{"formula": "Ru(0001) (clean surface)", "case": "surface Ru atom (bonded to 9 Ru, and to Al of the adsorbate; level with the adsorbate-free surface's top heavy atom; one of 2 alike) beside reacted AlMeCl2 (split into CH3AlCl (on Ru) and Cl (on Ru)), coverage = 0.99/nm2", "xc": "PBEsol ΔSCF on r2SCAN+rVV10 geometries", "remark": "its lab check passed, but had no case like this; other products may be lower", "core-level Ru 3d5/2 binding energy (from the Fermi level, calibrated to one measured line) [eV]": 279.48, "core-level Ru 3d5/2 binding-energy shift (relative to the substrate's own line) [eV]": -0.51}
{"formula": "tetragonal (P42/nmc) HfO2 with Gd on 6.25% of the cation sites and compensating vacancies on 1.56% of the O sites", "case": "clamped to the polar phase's (001) plane at +2% biaxial strain, in its own lowest orientation, one quasi-random Hf30Gd2O63 cell", "xc": "DFT-LDA", "remark": "not checked against measurements; the tetragonal cell is distorted, and is tetragonal only on average", "mean optical permittivity": 4.97}
{"formula": "bare (001) surface of C54-TiSi2", "case": "surface Si atom (bonded to 4 Ti and Si, and to Ru of the adsorbate; 0.1 Å above the adsorbate-free surface's top heavy atom) beside intact adsorbed RuCp2, coverage = 0.64/nm2", "xc": "r2SCAN ΔSCF on r2SCAN+rVV10 geometries", "remark": "its lab check passed, but had no case like this; the thin slab distorts; the surface is metastable, as it has a lower form; partly dissociated, with a bond stretched by over 18%", "core-level Si 2p3/2 binding energy (from the Fermi level, calibrated to one measured line) [eV]": 99.17, "core-level Si 2p3/2 binding-energy shift (relative to the substrate's own line) [eV]": 0.20, "initial-state part of the Si 2p3/2 shift (relative to the substrate's own line) [eV]": 0.22, "final-state (screening) part of the Si 2p3/2 shift (relative to the substrate's own line) [eV]": -0.02}
{"formula": "cubic scandia", "sg": "Ia-3", "case": "H interstitial defect (H_i), charge -1, atom: Sc with 6 O at 2.07 to 2.26 Å and 1 H at 2.10 Å, 2.1 Å from the defect", "xc": "PBEsol ΔSCF on r2SCAN geometries", "remark": "such values missed their lab check, which had only other elements", "core-level Sc 2p binding-energy shift (relative to the same site in the perfect crystal) [eV]": -0.39, "core-level Sc 2p binding-energy shift (relative to the mean over Sc's sites in the perfect crystal) [eV]": -0.41}
{"formula": "wurtzite AlN doped with 33.3% La on the cation sites", "case": "(0001) film, in-plane biaxial strain -3%, a single quasi-random Al32La16N48 configuration", "xc": "r2SCAN+rVV10", "effective coordination number of Al": 3.9, "mean bond length of Al [Å]": 1.909, "effective coordination number of La": 4.0, "mean bond length of La [Å]": 2.359, "effective coordination number of N": 2.9, "mean bond length of N [Å]": 1.934}
{"formula": "Hf + Pb system (two neutral atoms in free space)", "case": "lowest-energy state found, zero impact parameter, as a function of c.m. collision energy", "xc": "scalar-relativistic Hartree-Fock", "remark": "not checked against measurements", "distance of closest approach (at 300 eV) [Å]": 1.029, "distance of closest approach (at 1000 eV) [Å]": 0.780, "distance of closest approach (at 3000 eV) [Å]": 0.589}
{"formula": "[Ga(NH3)2(H2O)4]^3+ + NH3 <=> [Ga(NH3)3(H2O)3]^3+ + H2O (aqueous)", "xc": "ωB97M-V/SMD//B3LYP-D4 with no outer waters", "remark": "this method missed its lab check; the method's mean absolute error on like measurements is 8.1 log units", "log10 of the binding constant at 25 °C": 6.1, "standard Gibbs energy of reaction at 25 °C [kJ/mol]": -34.6}
{"formula": "Be/Zr co-substituted wurtzite AlN with cation-site fractions of 4.17% Be and 4.17% Zr", "case": "0 GPa, Al44Be2Zr2N48 quasirandom supercell, single configuration", "xc": "GGA-PBEsol", "remark": "the same calculation in HSE06 missed its lab check", "calculated band gap (counting any defect levels) [eV]": 3.68}